Computed values

the reaction Rh(cod)(Cp)* → Rh(cyclo[CCHCHCHCH])(cod)* + H* on Rh(100), cod: 1,5-cyclooctadiene; harmonic transition-state theory on RPBE//rev-vdW-DF2; log10 of the forward rate constant in s⁻¹ at 200 °C: 4.9; log10 of the forward rate constant in s⁻¹ at 300 °C: 6.3; log10 of the forward rate constant in s⁻¹ at 400 °C: 7.2; log10 γ at 300 °C, γ = reaction probability per gas-surface collision: -8.9